Calculated properties

* ScTaSb2Cl2 (#10): PET-MAD-S 1.6 (machine-learned potential) (remark: doubtful: it includes the strain energy of another functional's geometry) formation enthalpy -0.78 eV per atom
* Gd2Ir5B4 (Pbam): PBE+U formation enthalpy -0.45 eV per atom
* CuBiSCl2 (Cmcm): SevenNet-l3i5+D3(BJ) (machine-learned potential) formation enthalpy -0.70 eV per atom
* CsNaCl2 (#63): DFT-PBEsol formation enthalpy -1.90 eV per atom